{"formula": "exchange reaction WOF4(g) + Al(C2H5)3(g) → WO(C2H5)F3(g) + Al(C2H5)2F(g)", "xc": "transition-state theory with Eckart tunneling on ωB97M-V//ωB97X-D3(BJ)", "remark": "not checked against measurements; overstated, as the saddle lies below the reactants", "common logarithm of the limiting high-pressure reaction probability per collision at 100 °C": -1.2, "common logarithm of the limiting high-pressure reaction probability per collision at 200 °C": -2.2, "common logarithm of the limiting high-pressure reaction probability per collision at 300 °C": -2.8, "common logarithm of the limiting high-pressure reaction probability per collision at 400 °C": -3.2}
{"formula": "W substituting for Cu at the coincidence interface of Al-terminated θ-CuAl2(001) with two sheets of graphene", "case": "one solute atom per 1.08 nm², matched at 3:20 surface cells, rotated by 15°, graphene strained by 3.5% and -0.4%", "xc": "rev-vdW-DF2", "remark": "the same calculation in r2SCAN missed its lab check; an idealized interface, with no sites tried inside the graphene", "Rice-Wang change in work of separation per solute atom, solute on the CuAl2 fracture surface (negative if embrittling) [eV]": -0.02}
{"formula": "diffusion of the pair of substitutional As and a vacancy on Si sites in bulk tetragonal WSi2", "xc": "DFT (PBEsol)", "remark": "the same calculation in r2SCAN missed its lab check", "migration energy barrier [eV]": 0.99}
{"formula": "oxidation of SiH3-H at the Si-H bond by aqueous H2O2 in the presence of NH3", "case": "3 further explicit waters, etchant at 1 mol/L, its parts already together, an alternative to the lowest path found, one-step oxidation", "xc": "ωB97M-V/C-PCM//B3LYP-D4", "remark": "this method missed its lab check", "ΔG‡(25 °C, largest rise from reactants or any earlier minimum) [kJ/mol]": 122.9}
{"formula": "surface reaction BHF2_ads → BHF_ads + F_ads on single-crystal Pt(111)", "xc": "r²SCAN+rVV10//rev-vdW-DF2", "remark": "the same calculation in rev-vdW-DF2 missed its lab check; only an estimate, as no saddle converged; further bonds break past the saddle; the top lies below the separated reactants or products", "reaction barrier measured from the adsorbed reactant [eV]": 0.32, "Ea,app (from the gas-phase reactant) [eV]": 0.17}
{"formula": "Pb-doped CaTiO3 perovskite (1 Pb replacing Ca per 8 f.u.)", "case": "stress-free, space group Pm, pseudocubic axes a ≤ b ≤ c, single domain at 0 K and fixed strain", "xc": "r²SCAN+rVV10 with PBEsol's Born charges and ε∞", "remark": "this method missed its lab check; the perovskite cell's tilts and polarity may come from its cation order; the cell is polar, so this may be a frozen ferroelectric's response; r2SCAN+rVV10 overestimates undoped CaTiO3's permittivity", "effective dielectric constant along the a axis over a ±1 MV/cm field range": 192, "a-axis polarisation induced by a field of 1 MV/cm [μC cm⁻²]": 16.92, "energy storage density (ESD) for a field of 1 MV/cm parallel to a [J/cm³]": 6.58}
{"formula": "pre-reactive complex for gas-phase ligand exchange between AlH2(CH3) and BH3 to form AlH3 and BH2CH3", "case": "singlet", "xc": "ωB97X-D3(BJ)", "entropy minus the summed entropies of the isolated reactants, all at 1 bar and 298 K [J/(mol K)]": -144.1, "length of the extra aluminum-boron bond connecting the two reaction partners [Å]": 2.17, "Mayer bond index of the additional Al–B bond joining the two reactants": 0.38, "length of the extra hydrogen-boron bond connecting the two reaction partners [Å]": 1.28, "Mayer bond index of the additional H–B bond joining the two reactants": 0.54, "Hirshfeld charge of the first reactant fragment [e]": 0.20}
{"formula": "amorphous In-Ga-Zn-O (In:Ga:Zn = 4:1:1)", "case": "O atom (bonded to 1 In, 1 Ga and 1 Zn; to 1 In, 1 Ga and 2 Zn without the defect; 3.44 Å from the defect) at interstitial H (charge -1; as H on metal; nearest metals Zn at 1.6 Å, In at 2.4 Å, Ga at 2.9 Å, In at 3.0 Å and In at 3.0 Å)", "xc": "r2SCAN meta-GGA", "remark": "such values missed their lab check; a learned potential made the glass; usually not the lowest form at this charge", "¹⁷O C_Q [MHz]": 4.07, "asymmetry parameter of the nuclear quadrupole interaction": 0.41}
{"formula": "zincblende InP", "sg": "F-43m", "case": "Sn at the In position paired with a P-on-In antisite, charge +1, Cs symmetry, local vibrational mode: the 2nd highest of 11", "xc": "r2SCAN meta-GGA", "harm. freq. [cm-1]": 399, "harmonic mode frequency ω (64-site supercell, Brillouin zone sampled at one point) [cm-1]": 397}
{"formula": "Zn2SnO4 (P4122) doped with Hf on 3.12% of the Zn sites (7.7×10²⁰ cm⁻³)", "case": "periodic array of neutral dopants, site beside 6 O, at the undoped r2SCAN lattice, no spin-orbit coupling", "xc": "r2SCAN meta-GGA", "remark": "the same calculation in HSE06 missed its lab check", "Fermi level position above the VBM [eV]": 3.332, "shift of the absorption edge to higher energy [eV]": 1.320, "electron optical mass [m0]": 0.478, "unscreened Drude plasma energy [eV]": 2.11}
{"formula": "low quartz (SiO2)", "case": "Cd at the Si position, charge +2, spin 2, about C2 symmetry, nucleus: Cd with 4 O at 2.12 to 2.13 Å, part of the defect, 2.12 Å from the atom with the most spin", "xc": "HSE06 hybrid DFT", "remark": "a lower, rearranged state exists; the ground state is unsure; the isotropic part lacks core polarization", "A_iso(¹¹¹Cd) [MHz]": 115, "anisotropic ¹¹¹Cd hyperfine coupling constant b (A∥ = a + 2b) [MHz]": 2.95}
{"formula": "the reaction Ru(CH2CHCH2)2(cod)* → Ru(CH2CHCH2)(CH2CHCH)(cod)* + H* on Ru(0001) precovered with 7.5 CO per nm²", "case": "1.59 nm² cell, cod: 1,5-cyclooctadiene", "xc": "rev-vdW-DF2", "TS C···H distance (bond cleavage) [Å]": 1.67, "rigid-slab imaginary frequency at the first-order saddle point, given as a positive number [cm-1]": 777, "q_Bader(ads) at the TS [e]": 0.20, "ZPE correction to Ea,fwd [eV]": -0.18}
{"formula": "unsupported 6-cation-layer (111) slab cleaved from ferroelectric o-Hf0.5Zr0.5O2 (Pca21)", "case": "polar axis c, Hf and Zr in alternate planes, with 1 × (OH⁻ added on the positive face and H⁺ added on the negative face), doped with 1 Ge for Hf per 45 Å² cell, dopants in the outermost cation layer at the polarization's negative face", "xc": "one-shot HSE06 on r²SCAN+rVV10 orbitals and geometries", "remark": "not checked against measurements; includes a lasting rearrangement of the host", "Ge dissolution energy from rutile-phase GeO2, with monoclinic HfO2 as by-product [eV per Ge]": 0.464}
{"formula": "Y-substituted GaAs (F-43m, Ga-site dopant fraction 6.25%, dopant concentration 1.4×10²¹ cm⁻³)", "case": "periodic array of neutral dopants, at the undoped r2SCAN lattice, no spin-orbit coupling", "xc": "HSE06 on r²SCAN geometries", "remark": "not checked against measurements", "mean position of the second-lowest Y d resonance in the conduction band with respect to the valence band top [eV]": 4.67, "onset of the second-lowest Y d-derived conduction-band level above the VBM [eV]": 4.57, "maximum energy of the second-lowest Y d level within the conduction band above the VBM [eV]": 4.74, "occupancy of the next-lowest Y d level in the conduction band [%]": 0.0, "localisation on Y of the next-to-lowest Y d level in the conduction band [%]": 44}
{"formula": "amorphous In-Ga-Zn-O (In:Ga:Zn = 2:3:1)", "case": "In atom (bonded to 6 O; 3.57 Å from the defect) at an O vacancy (charge +2; the missing O was bonded to 1 In and 2 Ga; nearest metals Ga at 1.9 Å, In at 2.0 Å, Ga at 2.2 Å, In at 2.9 Å and Ga at 3.6 Å)", "xc": "r2SCAN meta-GGA", "remark": "such values missed their lab check, which had only other elements; a learned potential made the glass; includes a lasting rearrangement of the glass", "¹¹⁵In quadrupolar coupling constant C_Q [MHz]": 44, "asymmetry parameter of the nuclear quadrupole interaction": 0.58}
{"formula": "hydrogen interstitial (H_i) in amorphous In-Al oxide with In:Al = 2:1", "case": "mean over sites", "xc": "DD-PBE0", "remark": "a learned potential made the glass; leaves out levels buried in the valence band, so may be too shallow", "Kohn-Sham eigenvalue of the occupied H state minus E_CBM (q = -1) [eV]": -3.08}
{"formula": "NbSi2", "sg": "P6_222", "case": "interstitial Ir diffusion", "xc": "r2SCAN meta-GGA", "net atomic charge of Ir from Bader analysis, lowest-energy state [e]": -3.12, "m_Ir, lowest-energy state [μB]": 0, "relaxation volume Ω_rel of the lowest-energy state [Å³]": 22.6, "minimum Ir-Si distance in the ground state [Å]": 2.23, "minimum Ir-Nb distance in the ground state [Å]": 2.75}
{"formula": "diamond-cubic Ge", "sg": "Fd-3m", "case": "interstitial H paired with a substitutional S atom, at the measured lattice, charge +1, C3v symmetry, local vibrational mode: the 3rd highest of 3, 2-fold degenerate", "xc": "DFT (PBEsol)", "remark": "the cell may be too small", "harmonic mode frequency ω (64-site supercell, Brillouin zone sampled at one point) [cm-1]": 296}
{"formula": "reaction Al(EtCp)Cl* → AlCl* + (EtCp)* on Al-terminated NiAl(100)", "xc": "rev-vdW-DF2", "remark": "this method missed its lab check; an adsorbate's ring lies on the surface, and has nearly left its metal; the barrier may be far too high, as the path may not begin at the reactant's lowest pose; no saddle, as the path falls straight to the products", "ΔE_max of the proposed path vs. adsorbed reactant [eV]": 0.57}
{"formula": "Si2N2O", "sg": "Cmc2_1", "case": "sinoite structure, axes c < b < a, in shear on (001) along [010], other stresses relaxed", "xc": "r2SCAN meta-GGA", "elastic strain energy per atom at a shear strain of 1.4% [meV/atom]": 1.1, "elastic strain energy per atom at a shear strain of 3.5% [meV/atom]": 6.6, "elastic strain energy per atom at a shear strain of 7% [meV/atom]": 26.2, "elastic strain energy per atom at a shear strain of 10.5% [meV/atom]": 58.1, "elastic strain energy per atom at a shear strain of 14% [meV/atom]": 101.7, "elastic strain energy per atom at a shear strain of 17.5% [meV/atom]": 155.3}
{"formula": "amorphous In-Ga-Zn-O (In:Ga:Zn = 3:2:1)", "case": "O atom (bonded to 2 In and 1 Ga; 3.97 Å from the defect) at interstitial H (charge +1; as a hydroxyl; nearest metals Ga at 2.2 Å, Ga at 2.4 Å, Zn at 2.5 Å, In at 3.0 Å and In at 3.0 Å)", "xc": "LAK on r²SCAN geometries", "remark": "such values missed their lab check; a learned potential made the glass", "¹⁷O C_Q [MHz]": 4.87}
{"formula": "amorphous In-Ga oxide (In:Ga = 1:2)", "case": "O atom (bonded to 1 In and 2 Ga; 3.20 Å from the defect) at interstitial H (charge -1; as a hydroxyl; nearest metals Ga at 2.4 Å, In at 2.6 Å, Ga at 2.7 Å, Ga at 2.8 Å and Ga at 3.1 Å)", "xc": "HSE06 on r²SCAN geometries", "remark": "such values missed their lab check; a learned potential made the glass; metals trap two of the electrons, and in HSE06 such forms are almost never as stable as charge +1; includes a lasting rearrangement of the glass", "¹⁷O C_Q [MHz]": 6.61}
{"formula": "one HF molecule on free-standing monolayer 1H-MoS2 with a vacancy of one Mo and three of its S neighbours (cut from the upper face)", "xc": "r²SCAN+rVV10", "remark": "r2SCAN+rVV10 missed its lab check on the few such cases measured; the defect has reconstructed, with an atom moved to another site; the molecule can also react with the sheet", "signed depth of the upper-side physisorption well (negative if bound) [eV]": -0.230}
{"formula": "amorphous oxide of Ga and Zn in the atomic ratio 1:1", "case": "O atom (bonded to 1 Ga and 3 Zn at 1.88 to 2.12 Å), defect-free, quenched sample 7", "xc": "r²SCAN with semicore states", "remark": "such values missed their lab check; a learned potential made the glass", "¹⁷O C_Q [MHz]": 1.67}
{"formula": "cubic Y2O3", "sg": "Ia-3", "case": "N on O's site, net spin 1 μB at charge +4 and 2 μB at charge +3, in a metastable form at charge +3", "xc": "HISS", "remark": "it has rearranged away from the named sites; one charge is never the lowest (negative U); a lower electronic state was found; such barriers missed their lab check, and real ones can be far lower", "electron capture barrier from Marcus theory (initial charge state +4) [eV]": 0.76}
{"formula": "reaction Ta(N(CH3)2)5* + H* → Ta(N(CH3)2)4* + HN(CH3)2* on N-terminated ε-TaN(10-11)", "xc": "optB88-vdW//rev-vdW-DF2", "remark": "this method puts whole depositions too far uphill", "reaction energy for separately adsorbed reactants and products [eV]": -1.63}
{"formula": "Ga2O3 in the amorphous phase", "case": "Ga atom (neighbours O at 1.91, 1.91, 1.95, 1.96, 1.98 and 2.29 Å; nearest metal Ga at 2.88 Å; 2.48 Å from the defect) at interstitial H (charge +1; as a hydroxyl; nearest metals Ga at 2.4 Å, Ga at 2.5 Å, Ga at 2.5 Å, Ga at 2.6 Å and Ga at 3.0 Å)", "xc": "HSE06 ΔSCF on r²SCAN geometries", "remark": "not checked against measurements; a learned potential made the glass; without the cell's charged background, about 0.2 eV higher per unit of positive charge", "Ga 2p core-level binding energy shift relative to the Ga average in the defect-free film [eV]": -0.22}
{"formula": "the reaction CH3NC* → CH3N* + C* on Sc/Si-terminated ScSi(010) (axes c < a < b)", "xc": "RPBE//rev-vdW-DF2", "remark": "not checked against measurements", "reaction energy for separately adsorbed reactants and products [eV]": 0.86}
{"formula": "gas-phase ligand exchange MoH2(EtCp)2 + SiH3N(CH3)2 → MoH(N(CH3)2)(EtCp)2 + SiH4", "xc": "PW6B95-D3(BJ)//ωB97X-D3(BJ)", "remark": "not checked against measurements; part of the path wasn't followed, so the barrier may be higher", "enthalpic barrier at 298 K from infinitely separated reactants along the singlet reaction path [kJ/mol]": 198.5}
{"formula": "aqueous acid attack by H3O⁺ on cluster-modeled GaN (Ga(OH)2(H2O)-NH2) with hydrolytic Ga-N bond rupture", "case": "3 further explicit waters, etchant at 1 mol/L, hydrolysis", "xc": "ωB97M-V/C-PCM//B3LYP-D4", "remark": "this method missed its lab check; includes the metal's uptake of water; the metal may hold too few waters", "Gibbs free energy of association of the separated reactants into the reactant complex at 25 °C [kJ/mol]": -19.2}
{"formula": "shorted metal-ferroelectric-metal structure of Pca2_1 HfO2(001) with W(110) as top and bottom electrodes", "case": "8 cation planes thick, bcc W strained to fit the film, abrupt single-domain model, polarization counted from cubic fluorite, with 1/2 H added for each outermost cation at its top interface, polarized toward the top interface, planes counted from the interface that the polarization points away from", "xc": "r²SCAN+rVV10", "remark": "not checked against measurements", "Bader charge averaged over the cations in cation plane 1 [e]": 2.44, "Bader charge averaged over the cations in cation plane 2 [e]": 2.65, "Bader charge averaged over the cations in cation plane 3 [e]": 2.65, "Bader charge averaged over the cations in cation plane 4 [e]": 2.65, "Bader charge averaged over the cations in cation plane 5 [e]": 2.66, "Bader charge averaged over the cations in cation plane 6 [e]": 2.66}
{"formula": "pristine Rh(111) slab", "case": "band of the symmetric Ti-Cl stretch of Cl bonded to Rh and Ti (mixed with the Rh-Cl stretch of Cl bonded to Rh and Ti; one mode per cell) at the reacting site after the step TiCl4 → TiCl3* + Cl*, 1.0 nm² cell", "xc": "rev-vdW-DF2", "remark": "the product may have lower forms", "mean length of the bonds involved in the stretch [Å]": 2.319}